Calculated properties

TiSn₄S₅Se₅ in Cm, freestanding sheet, 2 layers
functional: HSE03
remark: doubtful
electron affinity: 5.57 eV

K2BC3N3 in Fdd2, (010) surface, 13.3 Å film
functional: DFT (PBEsol)
electron affinity: 1.57 eV

Zr₂PdSe₆(100) surface in C2/m, 9.9 Å film
functional: DFT (r2SCAN)
electron affinity: 5.01 eV

CaScAuTe₃(010) surface in P2₁/m, 10.3 Å film
functional: DFT (r2SCAN)
electron affinity: 4.21 eV

Sc₂InAl₂N₅(010) surface in Imm2, 6.6 Å film
functional: hybrid DFT (HSE06)
electron affinity: 1.94 eV

W₂Se₃Te in P2/m, freestanding sheet, 2 layers
functional: HSE06+D3(BJ)
electron affinity: 3.27 eV

YHSe₂, neutral Se vacancy defect (3-fold site) in a sheet, 32-atom cell
functional: DFT (LDA)
remark: doubtful
electron affinity: 4.42 eV

Sb₂STe₂, neutral S vacancy defect (3-fold site) in a sheet, 40-atom cell
functional: DFT (r2SCAN)
remark: doubtful: the cells may differ in a second way, such as a distortion that only some of them made, so their differences needn't come from the stated change
electron affinity: 4.28 eV

Cd₂SnGeAs₄(100) surface in I-4, 12.0 Å film
functional: hybrid DFT (HSE06)
electron affinity: 3.88 eV

TlSe-type InGaTe₂(100) surface, 4.1 Å film
functional: DFT (LDA)
electron affinity: 4.65 eV

Lu₂ZrO₅, (001) thin film, about 11 Å thick (on the ordered crystal's own axes), with Sc for the outermost Lu
functional: vdW-DF2
electron affinity: 2.09 eV

HfSn4S9Se in Cm, sheet, 1 layer
functional: r2SCAN+D3(BJ)
electron affinity: 5.58 eV